Within TPSS, AuSn₂ intermetallic in #58 ((010)-plane biaxial strain: +4.5%) is found to have a DOS within ~0.2 eV of E_F of 0.432 states/eV per atom. SbO₂ in #12 was studied in DFT-PBEsol, where its calculated energy gap equals 2.05 eV. When SbO2 (phase not stated) is measured, the optical gap is 2.95 eV (UV spectroscopy). ordered Ba₀.₇₅Sr₀.₂₅Sn₂ in #31 was studied in PET-OMAD-S (machine-learned potential), where its polycrystalline transverse sound velocity equals 1.507 km s⁻¹ and its Debye temperature derived from elastic moduli equals 154.1 K. Within PBEsol+U, KCrO₂ (potassium chromium oxide) in #63 is found to have a calculated energy gap of 3.27 eV. Within WC, CaLaLiS3 in C2/m is found to have a harmonic average of the effective mass of holes over crystal directions of 1.353 mₑ. HgRhF₆ (mercury rhodium fluoride) in #148 was studied in SevenNet-l3i5 (machine-learned potential), where its ΔE_f equals -1.51 eV/atom. Ca₂HgSi (calcium mercury silicide) in #225 was studied in DFT (r2SCAN), where its mass per unit volume equals 5.146 g/cc, its mean nearest-neighbour distance equals 3.187 angstrom, its lattice parameter a equals 7.359 angstrom and its Si-site bond length averaged over the 8 nearest neighbours equals 3.187 angstrom. Within DFT-PBEsol, AuGeTe₄ in #12 (remark: without LO-TO splitting) is found to have a top zone-centre optical mode of 158 cm^-1.